DFT results

| formula | space group | case | functional | result |
|---|---|---|---|---|
| trigonal CdI₆Pb₂ | P3̄1m | (0001) in-plane biaxial strain of -0.75% | PET-OMAD-S+D3(BJ) (machine-learned potential) | minimum optical phonon frequency ω_min at the Γ point (imaginary modes negative) 12.77 cm^-1 |
| monoclinic Cu₄GeS₆Sn | Cm | (100) in-plane biaxial strain of +3% | DFT-HSE06 | atomic volume 20.3 Å³ per atom |
| rhombohedral InO₂V | R3̄m | +3% shear deformation between [0001] and [11̄00] | HSE03 | net magnetization 0.50 μB per atom |
| orthorhombic CdGdGe₂Pt | F222 | - | SevenNet-l3i5 (machine-learned potential) | atomic volume 20.2 Å³ per atom |